When SnGe7Te8 (R3m) is calculated with derived from perturbation theory for the dielectric response (r2SCAN), the maximum refractive index n over all polarization directions is 6.24 and the average Sn BEC is 5.52 e. When rhombohedral LaBi3Te6 (R3m) is calculated with derived from perturbation theory for the dielectric response (r2SCAN), the maximum refractive index n over all polarization directions is 4.53 and the average Bi BEC is 5.38 e. We ran derived from perturbation theory for the dielectric response (r2SCAN) on monoclinic InSe2 (C2/m) and found that its maximum refractive index n over all polarization directions is 3.14 and its average In BEC is 3.31 e. When rhombohedral BiSbTeSe2 (R3m) is calculated with derived from perturbation theory for the dielectric response (r2SCAN), the maximum refractive index n over all polarization directions is 4.93 and the average Bi BEC is 5.90 e. When orthorhombic SnTe (Pnma) is calculated with derived from perturbation theory for the dielectric response (r2SCAN), the maximum refractive index n over all polarization directions is 4.83 and the average Sn BEC is 3.73 e.